Simulation summary

Task: estimate the HISS result for an Au interstitial defect (Au$_\text{i}$) in beta-Si$_{3}$N$_{4}$ (spin state with total moment 1 μB for defect charge 0 and 0 μB for defect charge -1) (remark: this method missed its lab check).
Answer: E(0/−) - E$_{VBM}$ 4.17 eV and E$_{CBM}$ - E(0/−) 2.46 eV

Task: estimate the HISS result for interstitial Hf (Hf$_\text{i}$) in m-HfO$_{2}$ (M$_{tot}$ = 1 μ_B at q = +1, M$_{tot}$ = 0 μ_B at q = 0, metastable state at q = +1) (remark: this method missed its lab check).
Answer: E(+/0) - E$_{VBM}$ 5.43 eV and E$_{CBM}$ - E(+/0) 1.14 eV

Task: estimate the r2SCAN+rVV10 result for Y substitutional at the Se site of freestanding single-layer 2H-MoSe$_{2}$ (remark: such values missed their lab check).
Answer: E(+/0) - E$_{VBM}$ 0.33 eV, E$_{CBM}$ - E(+/0) 1.24 eV, ε(+1/0) vs. vacuum -5.25 eV, E(0/−) - E$_{VBM}$ 1.28 eV, E$_{CBM}$ - E(0/−) 0.29 eV and ε(0/-1) vs. vacuum -4.30 eV

Task: estimate the DD-RSH-CAM result for a Si interstitial defect (Si$_\text{i}$) in 3R-InSe (remark: a lower state may be missing; this method missed its lab check).
Answer: E(2+/0) - E$_{VBM}$ 0.88 eV and E$_{CBM}$ - E(2+/0) 0.56 eV

Q: What does r2SCAN give for interstitial O in amorphous InGaZnO4 (cooled at 3 K/ps) (at a site where it rests at charge 0 as a peroxide ion, with O bonded to Ga at 1.89 Å, In at 2.19 Å, and O bonded to Zn at 1.96 Å, In at 2.25 Å, Ga at 2.33 Å) (remark: a learned potential made the glass; not checked against measurements, and a related check on crystals missed; one site in one model)?
A: The E(0/2−) - E$_{VBM}$ is 0.51 eV.

Task: estimate the DD-r2SCAN result for a Ti interstitial defect (Ti$_\text{i}$) in 4H-SiC (spin state with total moment 1 μB for defect charge +3 and 2 μB for defect charge +2).
Answer: E(3+/2+) - E$_{VBM}$ 0.79 eV and E$_{CBM}$ - E(3+/2+) 2.71 eV

Task: estimate the G0W0 from r2SCAN + r2SCAN relaxation energies result for Ru at the Nb position (RuNb) in ζ-Nb$_{2}$O$_{5}$ (remark: less sure for a partly filled d or f shell; a charge may not be stable; the host's gap is unsure; not converged with the cell's size; not checked against measurements).
Answer: E(3+/2+) - E$_{VBM}$ 0.73 eV

Task: estimate the G0W0 from r2SCAN + r2SCAN relaxation energies result for interstitial C in hexagonal La2O3 [P-3m1] (remark: r2SCAN misplaces the host's 4f levels; a lower state may be missing; a charge may not be stable; the host's gap may be too narrow; not converged with the cell's size; not checked against measurements).
Answer: E(−/2−) - E$_{VBM}$ 3.88 eV

Q: What does HSE06 give for Ir substitutional at the Mo site of freestanding single-layer 2H-MoTe$_{2}$ (remark: such values missed their lab check)?
A: The E(2+/+) - E$_{VBM}$ is -0.18 eV, the E$_{CBM}$ - E(2+/+) is 1.75 eV, the ε(+2/+1) vs. vacuum is -5.39 eV, the E(+/0) - E$_{VBM}$ is 0.39 eV, the E$_{CBM}$ - E(+/0) is 1.17 eV and the ε(+1/0) vs. vacuum is -4.82 eV.

Q: What does PBEsol on r2SCAN geometries give for Ni interstitial in a-Al$_{2}$O$_{3}$ (lowest-energy site per supercell, averaged over supercells) (remark: not checked against measurements; a learned potential made the glass)?
A: The E(+/0) - E$_{VBM}$ is 2.36 eV.

Task: estimate the DD-RSH-CAM result for a Si interstitial defect (Si$_\text{i}$) in alpha-Al$_{2}$O$_{3}$ (remark: a lower state may be missing; a charge may not be stable; the host's gap may be too wide; this method missed its lab check).
Answer: E(4+/3+) - E$_{VBM}$ 5.54 eV, E$_{CBM}$ - E(4+/3+) 4.44 eV, E(3+/2+) - E$_{VBM}$ 5.69 eV and E$_{CBM}$ - E(3+/2+) 4.29 eV

Task: estimate the rev-vdW-DF2 result for a vacancy of Sn in free-standing monolayer SnO (remark: such values missed their lab check).
Answer: E(−/2−) - E$_{VBM}$ 1.55 eV, E$_{CBM}$ - E(−/2−) 1.49 eV and ε(-1/-2) vs. vacuum -4.03 eV

Q: What does HSE06 give for Y at the Si position (YSi) in zinc-blende Si$_{0.5}$Ge$_{0.5}$ (atomically ordered alloy, global-minimum geometry for each charge state q) (remark: not checked against measurements)?
A: The E(+/0) - E$_{VBM}$ is 0.14 eV, the pressure coefficient of the (+1/0) transition level relative to the valence band maximum is 20 meV/GPa and the pressure coefficient of E$_{C}$ − ε(+1/0) is -37 meV/GPa.

Q: What does PBEsol on r2SCAN geometries give for Ga interstitial in a-Si$_{4}$O$_{5}$N$_{2}$ (lowest-energy site per supercell, averaged over supercells) (remark: not checked against measurements; a learned potential made the glass; charge or spin leaves the guest in some cells)?
A: The E(2+/+) - E$_{VBM}$ is 0.06 eV.

Task: estimate the HSE06 result for the C-Ga pair (C$_\text{i}$–Ga$_\text{Si}$) in Si (M$_{tot}$ = 0 μ_B at q = +1, M$_{tot}$ = 1 μ_B at q = 0, metastable state at q = 0) (remark: it has rearranged away from the named sites).
Answer: E(+/0) - E$_{VBM}$ 0.90 eV and E$_{CBM}$ - E(+/0) 0.24 eV

Q: What does DD-RSH-CAM give for Fe at the W position (FeW) in tungstenite (WS$_{2}$) [P6$_{3}$/mmc] (remark: less sure for a partly filled d or f shell; this method missed its lab check)?
A: The E(0/−) - E$_{VBM}$ is 0.46 eV, the E$_{CBM}$ - E(0/−) is 1.16 eV, the E(−/2−) - E$_{VBM}$ is 1.07 eV and the E$_{CBM}$ - E(−/2−) is 0.54 eV.

Task: estimate the r2SCAN result for the vacancy-P pair (VO–PSi) in α-quartz SiO$_{2}$ (M$_{tot}$ = 0 μ_B at q = +1, M$_{tot}$ = 1 μ_B at q = 0, metastable state at q = 0) (remark: this method missed its lab check).
Answer: E(+/0) - E$_{VBM}$ 4.60 eV and E$_{CBM}$ - E(+/0) 2.01 eV

Q: What does DD-RSH-CAM give for Mg at the Zr position (MgZr) in ordered Hf$_{0.5}$Zr$_{0.5}$O$_{2}$ [P2$_{1}$] (ordered alloy)?
A: The E(0/2−) - E$_{VBM}$ is 2.09 eV and the E$_{CBM}$ - E(0/2−) is 4.65 eV.

Q: What does r2SCAN give for an extra Ir atom in amorphous Si3N4 (mean over cells' lowest sites) (remark: not checked against measurements; a learned potential made the glass; the guest binds to a flaw of the glass in some cells; charge or spin leaves the guest in some cells; an electronic state is unsure; inside a band)?
A: The E(3+/2+) - E$_{VBM}$ is -0.03 eV.

Task: estimate the rev-vdW-DF2 result for an adatom of N on the S face of free-standing Janus 2H-MoSSe monolayer (remark: the same atoms are lower as another defect; such values missed their lab check).
Answer: E(+/0) - E$_{VBM}$ 0.50 eV, E$_{CBM}$ - E(+/0) 1.12 eV, ε(+1/0) vs. vacuum -5.37 eV, E(0/−) - E$_{VBM}$ 1.31 eV, E$_{CBM}$ - E(0/−) 0.30 eV and ε(0/-1) vs. vacuum -4.55 eV

Q: What does r2SCAN with HSE06 band edges give for P on O's site in cubic Y2O3 [Ia-3] (remark: an unsure finite-size correction; the host's gap may be too narrow; this method missed its lab check)?
A: The E(5+/+) - E$_{VBM}$ is 2.38 eV and the E$_{CBM}$ - E(5+/+) is 3.27 eV.

Q: What does r2SCAN with HSE06 band edges give for a Mg interstitial defect (Mg$_\text{i}$) in cubic BN (remark: a lower state may be missing; the host's gap may be too narrow)?
A: The E(2+/+) - E$_{VBM}$ is 3.63 eV, the E$_{CBM}$ - E(2+/+) is 2.16 eV, the E(+/0) - E$_{VBM}$ is 4.42 eV and the E$_{CBM}$ - E(+/0) is 1.37 eV.

Task: estimate the G0W0 from r2SCAN + r2SCAN relaxation energies result for Ge at the Ba position (GeBa) in tetragonal perovskite BaTiO$_{3}$ (remark: the perfect host is probably unstable at 0 K; a charge may not be stable; the host's gap is unsure; not converged with the cell's size; not checked against measurements).
Answer: E(2+/+) - E$_{VBM}$ 1.40 eV and E(+/0) - E$_{VBM}$ 1.48 eV

Task: estimate the r2SCAN result for Cu on Hf's site in HfSiO4 [I41/amd] (in its lowest form at each charge) (remark: not checked against measurements).
Answer: E(2−/3−) - E$_{VBM}$ 4.42 eV, pressure coefficient of the (-2/-3) transition level relative to the valence band maximum 53 meV/GPa and pressure coefficient of E$_{C}$ − ε(-2/-3) -28 meV/GPa